Co2Ni2CuRu2 in Pm
functional: HSE06
remark: doubtful: it includes the strain energy of another functional's geometry
ΔH_mix relative to Co2Ni2Cu3 (R3m) and Co2Ni2Ru3 (R3m): 32.09 meV/atom

(11-20) Ni1 Pt1 Ru2 surface in R3m, no. 160, thickness t = 6.7 Å
functional: r2SCAN
D(E) averaged from about 0.2 eV below to about 0.2 eV above EF: 1.349 states/eV per atom